{"compound": "Ta5V", "space_group": "Cmmm, no. 65", "method": "SevenNet-l3i5 (machine-learned potential)", "remark": "without LO-TO splitting", "top optical phonon [cm⁻¹]": 204}
{"compound": "Y4SiSeS2", "space_group": "P2/m, no. 10", "method": "DFT-r2SCAN", "density of states within about 0.2 eV of the Fermi level [states/eV per atom]": 0.327}
{"compound": "CaAu2P", "space_group": "Cm, no. 8", "method": "DFT-PBEsol", "volume [Å³ per atom]": 21.2}
{"compound": "Ti2V2CN3", "space_group": "Imm2, no. 44", "method": "PET-OMat-S (machine-learned potential)", "shear modulus (Hill average) [GPa]": 166.4, "Young's modulus (Hill average) [GPa]": 415.5, "Poisson's ratio (Hill average)": 0.248, "longitudinal speed of sound in a polycrystal [km/s]": 9.424, "transverse speed of sound in a polycrystal [km/s]": 5.452, "elastic Debye temperature [K]": 855.8}
{"compound": "Sr2PtPd3", "space_group": "R-3m", "system": "-0.8% biaxial strain in the (10-10) plane", "method": "DFT-r2SCAN", "volume [Å³ per atom]": 19.9}
{"compound": "Hf4VS6Se4", "space_group": "P3m1, no. 156", "method": "r²SCAN+D3(BJ)-ATM", "net moment [μB per atom]": 0.07}
{"compound": "CaInAlSe4", "space_group": "I-4, no. 82", "method": "PET-OMat-S (machine-learned potential)", "energy of formation [eV per atom]": -1.04}
{"compound": "MgScAgNi", "space_group": "F-43m, no. 216", "system": "on the lattice of MgScPdNi", "method": "DFT-r2SCAN", "density of states within about 0.2 eV of the Fermi level [states/eV per atom]": 0.602, "mean Fermi velocity [10⁵ m/s]": 5.755, "largest spin moment on one atom [μB]": 0.000, "Drude plasma energy (mean over directions) [eV]": 5.952, "resistivity times mean free path, ρλ (mean over directions) [10⁻¹⁶ Ω m²]": 8.626}